Calculated properties

Sc4As2SeS in P2/m, neutral interstitial nitrogen, cell size N_atoms = 32 by HSE → electronic DOS in a window of about ±0.4 eV centered on the Fermi energy 0.296 states/eV per atom
B8 aluminum phosphide, rhodium on the aluminum site, sublattice concentration 1/24 by GGA-PBEsol → electronic DOS in a window of about ±0.4 eV centered on the Fermi energy 0.183 states/eV per atom